| crystal | symmetry | functional | energy relative to the composition-weighted average of LaRh and YRh in their Cmcm forms [meV per atom] |
|---|---|---|---|
| LaRh2Y | Pm | RPA@r2SCAN | 11.56 |